rev-vdW-DF2 predicts that C26H10F4S4 [P21/c] (at 0.5 GPa) has an electron effective mass of 8.65 electron masses. DFT-r2SCAN gives Fe3Co4Si [I4/mmm] a density of states within about 0.4 eV of the Fermi level of 0.387 states/eV per atom, a spin polarisation near the Fermi level of -27.42 %, a largest spin moment on one atom of 3.086 μB and an energy relative to the P4/mmm order of 13.88 meV/atom. DFT (LDA) predicts that In4SSeTe4 [Cm] (on the lattice of Sb4SSeTe4) has a density of states within about 0.2 eV of the Fermi level of 0.177 states/eV per atom. DFT-PBEsol gives NbMo2Pt2Ga6 [Cm] a formation energy of -0.25 eV per atom.